Formula & Space group & System & Functional & Remark & ¹³C isotropic hyperfine parameter a_iso [MHz] & Dipolar part of the ¹³C hyperfine interaction, (A∥ − A_iso)/2 [MHz] \\
\hline
diamond (carbon) & - & B–O defect pair (B_C–O_C), charge -2, spin 1/2, about C1 symmetry, nucleus: C with 4 C at 1.47 to 1.55 Å, 1.47 Å from the atom with the most spin, the lower in isotropic coupling's size of 2 such & r2SCAN on HSE06 geometries & in a test radical the isotropic part was over 25% off the all-electron value & -25.8 & 1.00 \\
4H-silicon carbide & P6_3mc & complex of substitutional vanadium on the Si site and a vacancy on the Si sublattice, 4H polytype, charge -1, spin 1, on the hexagonal site of Si and the quasi-cubic site of Si, about Cs symmetry, nucleus: C with 1 V at 1.77 Å and 2 Si at 1.84 Å, 3.41 Å from the atom with the most spin & r2SCAN on HSE06 geometries & in a test radical the isotropic part was over 25% off the all-electron value & 4.38 & 2.28 \\